Simulation summary

- Ag2CdSnSTe3 in No. 8, Cm ordering, 50% unlike pairs: PBEsol atomic volume 30.3 Å^3/atom
- YHfPt6 in No. 65, ordered, space group Cmmm: BEEF-vdW (remark: doubtful: it includes the strain energy of another functional's geometry) formation enthalpy -1.03 eV per atom